Computed values

Q: What does r2SCAN on HSE06 geometries give for the complex formed by Sn at the Ga position and a Ga vacancy in wurtzite GaN (space group P6_3mc, No. 186) (charge -1, spin 1/2, about C1 symmetry, nucleus: N with 3 Ga at 1.92 to 1.93 Å, with the most spin)?
A: The quadrupole coupling eQVzz/h of ¹⁴N is 3.68 MHz and the net spin on the atom (in its Voronoi cell) is 0.801 electrons.

Task: estimate the r2SCAN on HSE06 geometries result for the complex formed by Mg at the Si position and a N vacancy in beta-N4Si3 (charge 0, spin 1/2, on the N site with 3 Si at a mean 1.73 Å, about Cs symmetry, nucleus: N with 3 Si at 1.69 to 1.76 Å, 3.76 Å from the atom with the most spin, mean of 2 alike) (remark: this charge is never the stable one).
Answer: quadrupole coupling eQVzz/h of ¹⁴N -2.14 MHz and net spin on the atom (in its Voronoi cell) 0.032 electrons

Task: estimate the r2SCAN on HSE06 geometries result for the complex formed by interstitial H and a native N interstitial in 2H-AlN (charge +1, spin 1/2, about C1 symmetry, nucleus: N with 1 H at 1.03 Å, 1 N at 1.34 Å and 2 Al at 1.90 to 1.93 Å, part of the defect, 1.34 Å from the atom with the most spin).
Answer: quadrupole coupling eQVzz/h of ¹⁴N 3.50 MHz and net spin on the atom (in its Voronoi cell) 0.169 electrons

Q: What does r2SCAN on HSE06 geometries give for B on Si's site next to interstitial H in Si2N2O (space group Cmc21) (charge -1, spin 1/2, about C1 symmetry, nucleus: N with 3 Si at 1.71 to 1.74 Å, 2.59 Å from the atom with the most spin) (remark: this charge is never the stable one)?
A: The quadrupole coupling eQVzz/h of ¹⁴N is -2.15 MHz and the net spin on the atom (in its Voronoi cell) is 0.031 electrons.